* bare (110)-oriented molybdenum surface, surface Mo atom (bonded to 10 Mo, and to F of the adsorbate; 0.1 Å above the adsorbate-free surface's top heavy atom; one of 4 alike) beside intact adsorbed TaF5, at a coverage of 0.89/nm²: RPBE ΔSCF on r²SCAN+rVV10 geometries (remark: its lab check passed, but had no case like this; partly dissociated, with a bond stretched by over 18%) Mo 3d5/2 binding energy (referenced to the Fermi level, calibrated to one measured line) 227.82 eV, EB(Mo 3d5/2) − EB(substrate Mo 3d5/2) -0.08 eV